Calculated properties

| Compound | Space group | Theory | Remark | Result | measured |
|---|---|---|---|---|---|
| cubic calcium oxide (100) with a hexagonal tantalum disilicide (101̄0) overlayer, fit 2 | - | r2SCAN+rVV10 with HSE06 band edges | this method failed a lab check: a barrier's change between two metals on one substrate | electron barrier 1.75 eV; hole barrier 3.57 eV | - |
| cubic cadmium sulfide (110)/cubic lithium selenide (110) | - | r2SCAN+rVV10 with HSE06 band edges | - | valence offset (film less substrate) -0.164 eV; conduction offset (film less substrate) -1.73 eV | - |
| Ge2Si2O7 | P21 | DFT-r2SCAN | - | density 3.10 g/cm³; energy above competing phases 76 meV/atom; cohesive energy 5.68 eV/atom | - |
| cubic germanium(111) with a β-W(111) overlayer | - | r2SCAN+rVV10 with HSE06 band edges | this method failed a lab check: a barrier's change between two metals on one substrate | electron barrier 0.633 eV; hole barrier 0.0377 eV | W on Ge: Schottky barrier for electrons 0.48 eV (300 K, n-type; average where reported values spread) |
| P63mc BeO(11-20) on Cmc21 Si2N2O(010) | - | r2SCAN+rVV10 with HSE06 band edges | - | valence offset (film less substrate) -1.87 eV; conduction offset (film less substrate) 1.07 eV | - |
| BiNi₂Sc₅ | P4/mmm, No. 123 | r2SCAN+rVV10 | - | volume 19.7 Å³/atom | - |
| tetragonal calcium peroxide (001)/tetragonal copper indium diselenide (110) | - | r2SCAN+rVV10 with HSE06 band edges | - | valence offset (film less substrate) -1.73 eV; conduction offset (film less substrate) 2.64 eV | - |
| P63/mmc Ru(0001) on P4/nmm BaHBr(001) | - | r2SCAN+rVV10 with HSE06 band edges | this method failed a lab check: a barrier's change between two metals on one substrate | electron barrier 1.86 eV; hole barrier 2.22 eV | - |